{"compound": "Zn₃PtSc₃Si₂", "space_group": "P-62m", "method": "HSE06", "density of states within about 0.2 eV of the Fermi energy [states/eV per atom]": 0.283}
{"compound": "Al₅N₃PAs", "space_group": "Imm2", "method": "rev-vdW-DF2", "density of states within about 0.2 eV of the Fermi energy [states/eV per atom]": 0.041}